1. NMe3 adsorbed on α-quartz SiO2(0001) with 9.7 geminal silanols per nm², coverage 0.70 per nm², intact: ωB97M-V//r2SCAN+rVV10 (remark: the same calculation in r2SCAN+rVV10 missed its lab check) E_ad (negative values indicate attraction to the surface) -0.66 eV